Calculated properties

Calculations on Mo₂GeSi₃ (Amm2, orthorhombic) with SevenNet-0 (machine-learned potential) yield a bulk modulus of 194 GPa.
With SevenNet-0 (machine-learned potential), we obtain for PdPtGe2 (Pmn21) a bulk modulus of 122 GPa.
With PET-OMat-S (machine-learned potential), we obtain for WIrRu2O8 (P2/m) a bulk modulus of 242 GPa.
Calculations on gamma′-AlNi₃ (Pm-3m, cubic) with MACE-MPA-0 (machine-learned potential) yield a bulk modulus of 160 GPa. Measurements on it find a bulk modulus of 174 GPa.
With DFT (PBEsol), we obtain for Li₄TaBiNb₂O₁₂ (R3, rhombohedral) a bulk modulus of 118 GPa.
With SevenNet-0 (machine-learned potential), we obtain for LuTaO₄ (Pc, monoclinic) a bulk modulus of 130 GPa.
With rigid-ion Morse (force field), we obtain for Ba₃SrZr₄O₁₂ (Pm, monoclinic) (remark: doubtful) a bulk modulus of 181 GPa.
With PET-MAD-S 1.6 (machine-learned potential), we obtain for Y3Ag3PbSi2 (P-6) a bulk modulus of 84 GPa.